{"compound": "CuPt-ordered InGaAs2(11-20)", "system": "10.4 Å slab", "method": "r2SCAN+D4", "ionization energy [eV]": 5.1}
{"compound": "Li2GaAlO4(010)", "space_group": "C2/m", "system": "7.1 Å slab", "method": "PBE+D3(BJ)", "remark": "doubtful: it includes the strain energy of another functional's geometry", "surface energy [J/m²]": 2.2}
{"compound": "TaRuCo2", "space_group": "P4/mmm", "system": "Pd at the Ru position (Pd_Ru), 1 out of 8", "method": "DFT-PBEsol", "density of states within about 0.4 eV of the Fermi level [states/eV per atom]": 1.035}
{"compound": "L10 PdPt(101)", "space_group": "P4/mmm", "system": "9.0 Å slab", "method": "DFT-PBEsol", "work function [eV]": 5.6}
{"compound": "NbP", "space_group": "I41md", "system": "Hf substituting for Nb, 1 in 18", "method": "DFT (LDA)", "substitution energy [eV]": -0.1}
{"compound": "HfTiN2(11-20)", "space_group": "P-6m2", "system": "7.6 Å slab", "method": "DFT-PBEsol", "mean distance to the nearest neighbour [Å]": 2.063, "distance between the film's outermost nuclei [Å]": 6.085, "shortest distance between two atoms [Å]": 1.953}
{"compound": "Ti2CSi", "space_group": "Pmc21", "system": "(010) surface, 9.4 Å film", "method": "PET-OMat-S (machine-learned potential)", "surface energy [J/m²]": 1.9}
{"compound": "VCoSi", "space_group": "F-43m", "method": "DFT-PBE", "birefringence (extraordinary less ordinary index)": 0.000}